Compound	Symmetry	Case	Method	Remark	Result
Mo$_3$Al intermetallic	Pm-3n	free-standing 0.93 nm thick (100) film, 7 atomic layers, both faces Al/Mo-terminated, 300 K, current along the more conductive in-plane <100> axis	PBEsol on rescaled r2SCAN geometries	not checked against measurements	G$_{ball}$/W (ΔE$_F$ = -0.2 eV) 8.11 G₀/nm; G$_{ball}$/W (ΔE$_F$ = -0.1 eV) 7.77 G₀/nm; G$_{ball}$/W (ΔE$_F$ = +0.1 eV) 6.79 G₀/nm; G$_{ball}$/W (ΔE$_F$ = +0.2 eV) 7.30 G₀/nm
cobalt silicide (CoSi$_2$)	Fm-3m	free-standing 0.61 nm thick (111) film, 6 atomic layers, both faces Si-terminated and cut 0.77 Å above the next Co layer, with 8.2 F atoms/nm² adsorbed in an ordered layer on the top face, 300 K, current along [10-1]	DFT-r2SCAN	not checked against measurements	G$_{ball}$/W (ΔE$_F$ = -0.2 eV) 5.81 G₀/nm; G$_{ball}$/W (ΔE$_F$ = -0.1 eV) 5.11 G₀/nm; G$_{ball}$/W (ΔE$_F$ = +0.1 eV) 4.30 G₀/nm; G$_{ball}$/W (ΔE$_F$ = +0.2 eV) 4.75 G₀/nm
NiAl intermetallic	Pm-3m	free-standing 1.07 nm thick (111) film, 13 atomic layers, both faces Al-terminated, with 7.1 H atoms/nm² adsorbed in an ordered layer on the top face, 300 K, current along [1-21]	RPBE on rescaled r2SCAN geometries	not checked against measurements	G$_{ball}$/W (ΔE$_F$ = -0.2 eV) 8.81 G₀/nm; G$_{ball}$/W (ΔE$_F$ = -0.1 eV) 9.73 G₀/nm; G$_{ball}$/W (ΔE$_F$ = +0.1 eV) 9.74 G₀/nm; G$_{ball}$/W (ΔE$_F$ = +0.2 eV) 10.4 G₀/nm
CuAl$_2$ intermetallic	I4/mcm	free-standing 1.84 nm thick (110) film, 17 atomic layers, both faces Al-terminated and cut 1.35 Å above the next Al layer, with 4.9 F atoms/nm² adsorbed in an ordered layer on the top face, 300 K, current along [1-1-1]	PBEsol on rescaled r2SCAN geometries	not checked against measurements	G$_{ball}$/W (ΔE$_F$ = -0.2 eV) 16.0 G₀/nm; G$_{ball}$/W (ΔE$_F$ = -0.1 eV) 15.2 G₀/nm; G$_{ball}$/W (ΔE$_F$ = +0.1 eV) 15.6 G₀/nm; G$_{ball}$/W (ΔE$_F$ = +0.2 eV) 15.2 G₀/nm
RuAl intermetallic	Pm-3m	free-standing 0.75 nm thick (100) film, 5 atomic layers, both faces Al-terminated, with 5.6 H atoms/nm² adsorbed in an ordered layer on the top face, 300 K, current along [011]	DFT-r2SCAN	not checked against measurements	ballistic conductance normalised to width 5.26 G₀/nm; specific ballistic conductance G$_b$/A 0.547 ×10¹⁵ S/m²; Sharvin conductance per unit area relative to the bulk value 0.402; conductivity normalised by its bulk value at the same constant τ 0.376; ballistic conductance normalized to the clean-film value in the same crystallographic direction 1.15
W	Im-3m	free-standing 0.67 nm thick (110) film, 3 atomic layers, with 7 O atoms/nm² adsorbed in an ordered layer on the top face, 300 K, current along [1-1-1]	PBEsol on rescaled r2SCAN geometries	not checked against measurements	G$_{ball}$/W (ΔE$_F$ = -0.2 eV) 8.23 G₀/nm; G$_{ball}$/W (ΔE$_F$ = -0.1 eV) 8.19 G₀/nm; G$_{ball}$/W (ΔE$_F$ = +0.1 eV) 8.81 G₀/nm; G$_{ball}$/W (ΔE$_F$ = +0.2 eV) 9.31 G₀/nm
TiSi2	Fddd	free-standing 0.43 nm thick (001) film, with a the shortest axis and c the longest, 2 atomic layers, 300 K, current along [100]	PBEsol on rescaled r2SCAN geometries	not checked against measurements	ballistic conductance normalised to width 4.80 G₀/nm; specific ballistic conductance G$_b$/A 0.876 ×10¹⁵ S/m²; Sharvin conductance per unit area relative to the bulk value 1.30; conductivity normalised by its bulk value at the same constant τ 0.960
molybdenum phosphide (MoP)	P-6m2	free-standing 1.78 nm thick (11-20) film, 11 atomic layers, 300 K, current along [1-100]	PBEsol + non-self-consistent spin-orbit coupling on rescaled r2SCAN geometries	not checked against measurements; functionals differ widely on its moments	ballistic conductance normalised to width 8.24 G₀/nm; specific ballistic conductance G$_b$/A 0.361 ×10¹⁵ S/m²; Sharvin conductance per unit area relative to the bulk value 0.583; conductivity normalised by its bulk value at the same constant τ 0.246